compound	space group	system	functional	remark	result
amorphous HfO2 on monolayer MoS2	-	O atom (bonded to 1 H at 0.97 Å and 2 Hf at 2.10 to 2.17 Å; bonded to the added H; 1.1 Å into the amorphous HfO2 from the interface) at Cl on S's site with added H (charge +1; spin moment 1 μB; 0.6 Å into the monolayer MoS2 from the interface) in a stack	r²SCAN ΔSCF on HSE06+D3(BJ) geometries	atoms' shifts narrowly missed their lab check; one small model of the interface; the mean of any spin-split line	change in the same atom's O 1s binding energy on introducing the defect 2.62 eV
amorphous SiO2 with an orthorhombic Hf0.5Zr0.5O2(100) overlayer	-	O atom (bonded to 1 Si at 1.63 Å, 1 Zr at 2.05 Å and 1 Hf at 2.77 Å; 4.1 Å from the defect's centre; at the interface) at an O vacancy with added 2 H (charge 0; 0.3 Å into the amorphous SiO2 from the interface) in a stack	PBEsol ΔSCF on HSE06 geometries	atoms' shifts narrowly missed their lab check; one small model of the interface; the alloy is an ordered stand-in; atoms move off their sites	O 1s core-level shift from the average line within undefected orthorhombic-phase Hf0.5Zr0.5O2 0.34 eV; initial-state effect on the O 1s core-level shift relative to the mean O 1s line of defect-free orthorhombic Hf0.5Zr0.5O2 -0.17 eV; O 1s ΔBE, final-state part (ref. mean line inside defect-free o-Hf0.5Zr0.5O2) 0.51 eV
amorphous InGaZnO4 (cooled at 3 K/ps)	-	O atom (neighbours Ga at 1.86 Å (which has 4 O), Ga at 1.87 Å (5 O), In at 2.17 Å (6 O); 2.9 Å from the defect) at an O vacancy holding one H (charge +1; as H on metal; the missing O was bonded to 1 In, 1 Ga and 1 Zn; nearest metals Zn at 1.8 Å, In at 2.0 Å, Ga at 2.5 Å, Ga at 3.3 Å and In at 3.7 Å)	HSE06 ΔSCF on r²SCAN geometries	not checked against measurements; a learned potential made the glass; without the cell's charged background, about 0.2 eV higher per unit of positive charge	O 1s binding energy relative to the average for oxygen in the defect-free film -0.08 eV
Ru(0001) with one hcp-bound O atom per four top-layer Ru atoms (2×2 periodicity)	-	O atom (bonded to S) of intact adsorbed SO2, θ = 0.99 nm⁻²	RPBE ΔSCF on r²SCAN+rVV10 geometries	not checked against measurements	O 1s BE shift (after adding the work function of the surface without adsorbates, reference: O attached to S in SO2 vapor) -4.61 eV
a-In–Ga–Zn–O with cation ratio In:Ga:Zn = 3:2:1	-	O atom (of a hydroxyl; neighbours Ga at 1.99 Å (which has 5 O), In at 2.25 Å (6 O), In at 2.28 Å (6 O); H at 1.008 Å; 1.01 Å from the defect) at interstitial H (charge +1; as a hydroxyl; nearest metals In at 2.6 Å, In at 2.6 Å, Ga at 2.6 Å, Ga at 2.7 Å and In at 3.0 Å)	r²SCAN ΔSCF	a learned potential made the glass; without the cell's charged background, about 0.2 eV higher per unit of positive charge	O 1s binding energy relative to the average for oxygen in the defect-free film 1.36 eV
TiN(111)–monoclinic HfO2(001)–TiN(111) sandwich structure	-	O atom (bonded to 2 Hf at 2.15 to 2.17 Å and 3 Ti at 2.15 to 2.42 Å; 3.1 Å from the defect's centre; 1.4 Å outside the electrode's outer plane) at interstitial N (1.4 Å outside the electrode's outer plane) in a stack	PBEsol ΔSCF on r²SCAN geometries	atoms' shifts narrowly missed their lab check; one small model of the interface; the shift's zero is unsure by a few tenths of an eV	BE(O 1s) − mean BE(O 1s in defect-free monoclinic HfO2(001), 3–5.5 Å from the metal) 0.26 eV; initial-state O 1s binding-energy shift with respect to the mean peak position 3–5.5 Å from the metal in monoclinic HfO2(001) without the defect 0.81 eV; final-state contribution to the O 1s core-level shift relative to the average line 3 to 5.5 Å from the metal in defect-free monoclinic HfO2(001) -0.55 eV
monoclinic HfO2	P21/c	Sr on Hf's site next to interstitial H, charge -1, atom: O with 1 H at 0.97 Å, 2 Hf at 2.10 to 2.20 Å, 1 Sr at 2.35 Å and 1 O at 2.54 Å, 1.0 Å from the defect	PBEsol ΔSCF on r²SCAN geometries	such values missed their lab check	O 1s core-level shift relative to the same site in the perfect crystal 1.54 eV; O 1s BE shift referenced to the mean over O sites in the pristine host 1.30 eV
amorphous In-Zn oxide (In:Zn = 1:1)	-	O atom (of a hydroxyl; neighbours Zn at 2.03 Å (which has 5 O), In at 2.27 Å (6 O), In at 2.36 Å (5 O); H at 0.984 Å; 0.98 Å from the defect) at interstitial H (charge +1; as a hydroxyl; nearest metals Zn at 2.5 Å, Zn at 2.6 Å, Zn at 2.6 Å, In at 2.6 Å and In at 2.8 Å)	LAK ΔSCF on r²SCAN geometries	a learned potential made the glass; without the cell's charged background, about 0.2 eV higher per unit of positive charge	O 1s binding energy relative to the average for oxygen in the defect-free film 1.34 eV
surface-hydroxylated anatase TiO2(001) (4.7 OH_t/nm²)	-	O atom (in C8H19O3Ti; bonded to H and Ti, and to Ti of the surface; donating an H bond to O) of the adsorbed product of the step O-Ti(OtBu)3* + H2O → O-Ti(OH)(OtBu)2* + tBuOH (earlier: Ti(OtBu)4 binds at O-H and loses OtBu as tBuOH), θ = 0.78 nm⁻²	r²SCAN ΔSCF on r²SCAN+rVV10 geometries	not checked against measurements; the real surface's full reconstruction is left out; the product may have lower forms	XPS chemical shift of O 1s vs. O bonded to 2 H in H2O(g) -2.99 eV; O 1s binding-energy shift excluding final-state relaxation, relative to O coordinated to 2 H in gaseous H2O 0.87 eV; screening term in ΔE_B(O 1s) relative to O bound to 2 H in H2O(g) -3.86 eV
a-In–Ga–Zn–O with cation ratio In:Ga:Zn = 1:4:1	-	random atom, in the absence of defects	r²SCAN ΔSCF	not checked against measurements; a learned potential made the glass	XPS binding-energy shift of O 1s from the oxygen average in the defect-free film (highest value among 64 sites) 1.09 eV; O 1s binding energy shift scatter (1σ, 64 sites) 0.43 eV; ΔE_B(O 1s) averaged over the 12 sites with a first coordination shell of 2 Ga and 1 Zn, measured from the mean O value in the film without defects -0.02 eV; mean shift in O 1s core-electron binding energy (ΔCEBE) across the 14 sites whose first coordination shell is 3 Ga, measured from the O average in the defect-free film 0.07 eV; ΔE_B(O 1s) averaged over the 3 sites with a first coordination shell of 3 Ga and 1 Zn, measured from the mean O value in the film without defects 0.21 eV; ΔE_B(O 1s) averaged over the 15 sites with a first coordination shell of 1 In and 2 Ga, measured from the mean O value in the film without defects -0.11 eV